DFT results

1. BaZrPbO5 (C2/c): HSE06 hybrid DFT photon energy at which the absorption coefficient reaches 10 μm⁻¹ 3.551 eV, R(589 nm) 13.21 %, optical constant n at 589 nm 2.142, extinction coefficient k at 589 nm 0.000, optical constant n at 193 nm 2.408, extinction coefficient k at 193 nm 0.350
2. tetragonal GaAgS2: r2SCAN meta-GGA photon energy at which the absorption coefficient reaches 10 μm⁻¹ 2.958 eV, R(589 nm) 22.22 %, optical constant n at 589 nm 2.775, extinction coefficient k at 589 nm 0.142, optical constant n at 193 nm 2.584, extinction coefficient k at 193 nm 1.562 [lab value: refractive index 2.4 (chalcopyrite)]